formula  system  functional  remark  result
otherwise Cl-passivated Si(001)-2×1 surface  reaction Si2H6(g) → Si2H5* + H* (dissociative adsorption) at the two atoms of one dimer (bare Si and bare Si), surface cell area 2.36 nm²  transition-state theory on r²SCAN+rVV10  this method missed its lab check on barriers  decadic logarithm of the rate per available site in 1/s, from the gas phase over the barrier, at 1 Torr and 400 °C 4.2; decadic logarithm of the rate per available site in 1/s, from the gas phase over the barrier, at 1 Torr and 600 °C 3.6; decadic logarithm of the rate per available site in 1/s, from the gas phase over the barrier, at 1 Torr and 800 °C 3.3; decadic logarithm of the rate per available site in 1/s, from the gas phase over the barrier, at 1 Torr and 1000 °C 3.1; log10 of the rate constant in s⁻¹ from the adsorbed state at 400 °C 10.6; log10 of the rate constant in s⁻¹ from the adsorbed state at 600 °C 11.0
amorphous SiO2 with a surface OH density of 4.1 nm⁻²  etch step (*O)Si(OH)3 + H2O(g) → *OH + Si(OH)4(g) (H2O breaking the last Si-O back bond, with a neighbouring group of the surface as the proton's relay; once the site has reacted with 2 H2O), surface Si with pre-reaction bonds to O of 1.62, 1.63, 1.63 and 1.63 Å, of which the 1.63 Å one breaks, lateral cell area 1.45 nm²  transition-state theory on rev-vdW-DF2//r²SCAN+rVV10  r2SCAN+rVV10 missed its lab check on barriers; one patch of a glass that a learned potential made; one site of one small amorphous model; the surface is metastable, as it has a lower form  log base 10 of the number of barrier crossings per second per open site from the gas at 25 °C and 1 Torr -13.3; log base 10 of the number of barrier crossings per second per open site from the gas at 250 °C and 1 Torr -7.4; log base 10 of the number of barrier crossings per second per open site from the gas at 600 °C and 1 Torr -4.3; log10 of the rate constant in s⁻¹ for reaction from the adsorbed state at 25 °C -13.3; log10 of the rate constant in s⁻¹ for reaction from the adsorbed state at 250 °C -2.9; log10 of the rate constant in s⁻¹ for reaction from the adsorbed state at 600 °C 2.5